Simulation summary

[DFT-r2SCAN] InN:Ge (P6_3mc, N_Ge = 8.9×10²⁰ cm⁻³, substitutional on 2.78% of the In sublattice), r2SCAN cell size and shape kept as before doping, periodically spaced neutral dopants, local point group 3m (remark: not checked against measurements): ⟨dNN⟩ around Ge = 1.924 angstrom, shortest distance from Ge to an atom in its first coordination shell = 1.918 angstrom, maximum nearest-neighbour distance of Ge = 1.926 angstrom, Ge displacement from the substitutional site = 0.01 angstrom, average nearest-neighbor distance of the replaced atom in the undoped crystal = 2.163 angstrom
[DFT-r2SCAN] Zn2SnO4 (P4122) with Ge replacing 12.5% of the Sn atoms, i.e. 1.5×10²¹ Ge atoms per cm³, periodic array of neutral dopants, at the undoped r2SCAN lattice, site symmetry 2 (remark: not checked against measurements): ⟨dNN⟩ around Ge = 1.938 angstrom, shortest distance from Ge to an atom in its first coordination shell = 1.884 angstrom, maximum nearest-neighbour distance of Ge = 1.988 angstrom, Ge displacement from the substitutional site = 0.02 angstrom, average nearest-neighbor distance of the replaced atom in the undoped crystal = 2.076 angstrom